According to LDA, rhombohedral Ag2 Au1 Sr1 in #160 has an incompressibility of 63 GPa.
At the PET-OMat-S (machine-learned potential) level, InGa3ScAlN6 in R3 shows an incompressibility of 150 GPa.
At the r²SCAN level, BaSrAl4S8 in C222 shows an incompressibility of 38 GPa.
At the GGA-PBEsol level, tetragonal Au8 Ge1 O8 Si1 in #81 shows an incompressibility of 87 GPa.
According to GGA-PBEsol, Sc6GeS5 in C2/m has an incompressibility of 103 GPa.
At the GGA-PBEsol level, tetragonal Ga4 Sr1 Y1 in #119 shows an incompressibility of 64 GPa.
At the MACE-MPA-0 (machine-learned potential) level, tetragonal Pd1 V8 in #139 shows an incompressibility of 187 GPa.
At the PET-OMat-S (machine-learned potential) level, tetragonal Ni7 Pd1 in #123 shows an incompressibility of 197 GPa.
At the r²SCAN level, triclinic Al2 Ga2 S2 Se1 Te3 in #1 shows an incompressibility of 28 GPa.
According to SevenNet-l3i5+D3(BJ) (machine-learned potential), orthorhombic Mg1 O5 Sn2 in #36 has an incompressibility of 135 GPa.
At the r²SCAN level, orthorhombic Fe2 Mn1 Ni4 Pt1 in #38 shows an incompressibility of 190 GPa.
According to GGA-PBEsol, orthorhombic Al3 Ga2 P5 in #44 has an incompressibility of 86 GPa.
At the EAM (force field) level, Fe3CoPt2Ni6 in Pm shows an incompressibility of 181 GPa.
At the HSE level, TaNb5 in F-43m shows an incompressibility of 192 GPa.
According to GGA-PBEsol, trigonal Co1 Cu2 Ni3 in #164 has an incompressibility of 206 GPa.
At the PET-OMat-S (machine-learned potential) level, monoclinic Bi6 S1 Sb4 Se1 in #12 shows an incompressibility of 55 GPa.
At the PET-OMat-S (machine-learned potential) level, orthorhombic Ge3 Pd5 Pt1 in #38 shows an incompressibility of 151 GPa.
According to PET-OMat-S (machine-learned potential), tetragonal Hf1 Mn4 Ti6 Zr1 in #139 has an incompressibility of 124 GPa.
At the GGA-PBEsol level, orthorhombic Ga12 S2 Sb6 Sn3 Te1 in #42 shows an incompressibility of 47 GPa.
At the PET-OMAD-S (machine-learned potential) level, rhombohedral Ba6 Ca1 Sr8 in #148 shows an incompressibility of 10 GPa.
At the GGA-PBEsol level, hexagonal Cd1 Mg1 Se3 Zn1 in #186 shows an incompressibility of 53 GPa.
At the MACE-MPA-0 (machine-learned potential) level, hexagonal Al3 Co1 Sn2 Y3 in #189 shows an incompressibility of 79 GPa.
According to GGA-PBEsol, tetragonal Ag1 Cu1 Sc4 in #123 has an incompressibility of 74 GPa.
According to MACE-MPA-0 (machine-learned potential), monoclinic Ge6 S3 Se2 Te1 in #8 has an incompressibility of 22 GPa.
At the PET-MAD-S 1.6 (machine-learned potential) level, trigonal F6 Na2 Th1 in #162 shows an incompressibility of 40 GPa.
At the GGA-PBEsol level, Ba3InSb2O9 in P-3m1 shows an incompressibility of 140 GPa.
According to SevenNet-l3i5+D3(BJ) (machine-learned potential), monoclinic Al1 Ga2 O6 Sc1 in #15 has an incompressibility of 168 GPa.
At the SevenNet-l3i5 (machine-learned potential) level, monoclinic Li6 Nb1 O8 Ta1 in #6 shows an incompressibility of 58 GPa.
According to SevenNet-0 (machine-learned potential), hexagonal Ag3 Ni1 Pt1 Y3 in #190 has an incompressibility of 81 GPa.
According to EAM (force field), monoclinic Mo4 Ta1 W2 in #8 has an incompressibility of 275 GPa.
According to MACE-MPA-0 (machine-learned potential), Ga6As4PSb in P1 has an incompressibility of 49 GPa.
At the PET-OMat-S (machine-learned potential) level, Ca2Mg3Ir in P63/mmc shows an incompressibility of 44 GPa.